| formula | space group | case | functional | remark | result |
|---|---|---|---|---|---|
| dangling orbital on indium coordinated by two P and one O in the vicinity of the interface that Al2O3 forms with the In-terminated (001) surface of InP | - | 0.4 Å into the InP from interface 2, the lower cation-terminated (001) face of InP against Al2O3, total charge 0, reaction: In-H + H2O → In-OH + H2 | r2SCAN meta-GGA | one path at one site in one model; an end point may not be fully relaxed; the path dips below its start; only H's modes are counted; not checked against measurements | zero-point correction to the forward barrier (with hydrogen) -0.104 eV; zero-point correction to the forward barrier (with deuterium) -0.074 eV; zero-point correction to the reverse barrier (with hydrogen) 0.023 eV; zero-point correction to the reverse barrier (with deuterium) 0.017 eV; zero-point correction to the reaction energy (with hydrogen) -0.128 eV; zero-point correction to the reaction energy (with deuterium) -0.090 eV |
| a-In-Zn-O (cation ratio In:Zn = 1:1) | - | Zn atom (bonded to 4 O; to 5 O without the defect; 2.29 Å from the defect) at an O vacancy (charge 0; the missing O was bonded to 1 In and 3 Zn; nearest metals In at 1.9 Å, Zn at 2.0 Å, Zn at 2.3 Å, Zn at 2.4 Å and In at 2.9 Å) | r2SCAN meta-GGA | such values missed their lab check; a learned potential made the glass; it may ionize in a larger cell | quadrupole coupling C_Q of ⁶⁷Zn 28.7 MHz; field-gradient asymmetry η 0.80 |
| α-cristobalite SiO2(101) surface with 4.9 single silanol groups per nm² | - | band of the Si-O stretch of OH bonded to Si (mixed with the motion of the slab's own bonds; 3 modes per cell) at the reacting site after the step Ga-O-H* + HfCl4 → Ga-O-HfCl3* + HCl (earlier: GaMe3 binds at O-H and loses Me as CH4, then H2O replaces the grafted group's Me with OH, releasing CH4 (twice)), A_cell = 1.6 nm² | rev-vdW-DF2 | such values missed their lab check in r2SCAN+rVV10; the product may have lower forms | harmonic wavenumber (intensity-weighted mean) 935 cm-1 |
| hydroxylated m-HfO2(001) surface with 7.6 nm⁻² of bridging OH | - | reaction O-Zr(NMe2)3* + H2O → O-Zr(NMe2)2(OH)* + HNMe2 (co-reactant's ligand exchange; following O-H* + Zr(NMe2)4 → O-Zr(NMe2)3* + HNMe2; the grafted Zr is bonded to two O and one OH of the surface), lateral cell size 1.06 nm² | rev-vdW-DF2//r2SCAN+rVV10 | r2SCAN+rVV10 missed its lab check on barriers; a higher saddle may lie on the way; a lower path may exist; the barrier may be largely the molecule's release from another site; the path ends above the lowest product, and the step's own rise may be far lower | overall barrier (largest rise from any state to a later one, desorption included) 0.93 eV |
| Si(110), with one H on each top Si atom | - | etch step (*Si)(*SiH)2Si(CH3) + HCl(g) → (*Si)(*SiH)SiCl(CH3) + *SiH2 (HCl breaking the Si-Si chain bond), 1.25 nm² cell | r2SCAN+rVV10 | not checked against measurements | adsorption energy before reaction (negative if bound) -0.16 eV; reaction energy (from the separated reactants to the product) 1.23 eV; reaction energy (from the separated reactants to the product, at the best site found) 0.82 eV |
| interstitial O near the interface of SiO2 on the polar faces of 4H-SiC | - | 0.6 Å into the amorphous SiO2 from interface 2, the C face, (000-1), of 4H-SiC against SiO2, bonded to 2 Si at charge 0, bonded to 2 Si at charge -2 | HSE06 hybrid DFT | one site in one model; its rebonding leaves an atom further out short of a bond; the defect moves or rebonds away from this site | net spin moment (charge state -1) 1 μB; length of the O atom's shortest bond, to Si (charge state -1) 1.603 Å; intrinsic atomic orbital (IAO) charge of the O atom (charge state -1) -0.92 e; largest Hirshfeld spin of one atom, on C (charge state -1) 0.58 μB |
| rutile germanium dioxide | P4_2/mnm | gallium–nitrogen defect pair (Ga_Ge–N_O), charge +4, C1 symmetry, local vibrational mode: the highest of 2 found about its light atoms, mainly a stretch of O-N | HSE06 at r2SCAN's lattice | its lab check passed, but had no case like this | harmonic wavenumber 1379 cm-1 |
| zinc-blende GaSb | F-43m | Zn on Ga's site next to interstitial H, charge 0, C3v symmetry, atom: the defect's H, with 1 Sb and 1 Zn as neighbours | r2SCAN meta-GGA | - | on-site force constant (stiffest axis, with all other atoms held) 13.5 eV/Å²; on-site force constant (middle axis, with all other atoms held) 0.30 eV/Å²; on-site force constant (softest axis, with all other atoms held) 0.30 eV/Å²; harmonic zero-point energy with H less that with D 44 meV |
| lone silver adatom on monolayer MoSe2 | - | - | r2SCAN+rVV10 | - | distance to the nearest Se atom (at the easiest hop's saddle) 2.74 Å; height above the clean surface's outermost atom (at the easiest hop's saddle) 2.17 Å; Bader charge (at the easiest hop's saddle) 0.17 e; magnitude of its Hirshfeld spin moment (at the easiest hop's saddle) 0.49 μB |
| Ta-site Y in amorphous Ta75Si25 | - | mean across local environments, one per site | r2SCAN meta-GGA | a learned potential made the glass | Bader charge of Y 1.22 e; Bader volume of Y 13.8 Å³; magnetic moment of Y 0 μB; distance from Y to its nearest atom 2.67 Å |
| a-In-Ga-O (cation ratio In:Ga = 1:1) | - | O atom (bonded to 1 In and 2 Ga; 3.24 Å from the defect) at an O vacancy (charge +2; the missing O was bonded to 1 In and 2 Ga; nearest metals Ga at 2.2 Å, Ga at 2.3 Å, In at 2.5 Å, Ga at 2.8 Å and Ga at 3.6 Å) | r2SCAN meta-GGA | not checked against measurements; a learned potential made the glass; without the cell's charged background, about 0.2 eV higher per unit of positive charge; with the core hole its sign may differ | initial-state O 1s binding-energy shift (relative to its element's mean in the defect-free film) 0.51 eV; initial-state O 1s binding-energy shift (relative to the same atom without the defect) 0.28 eV |
| Y2O3 (amorphous) | - | one Ar atom, at one cell's bottleneck, in a ring of 5 Y and 5 O atoms, centred 1.61 Å from the nearest atom of the undisturbed glass, closest contact Ar to O 2.66 Å, at the transition state | r2SCAN+rVV10 | a learned potential made the glass; bonds of the glass change; one of the path's saddles is unconfirmed, so the barrier may be too low; a lower path may be missing | Bader charge of Ar -0.07 e; largest displacement of an atom of the glass 1.39 Å; strain energy of the glass 2.62 eV |